Computed values

PtPd3Mn2 in Cmmm
functional: DFT (r2SCAN)
L* value: 82
a* coordinate in CIELAB color space: 0.00
b* value: -1
CIELAB chroma C*: 1